At the HSE06 level, the In2SnBr2I2(001) surface (space group C2/m) (15.0 Å film) shows an avg. NN distance r_NN of 3.118 Å, a film thickness measured between the outermost atomic centers of 12.87 Å and a shortest interatomic distance of 2.988 Å.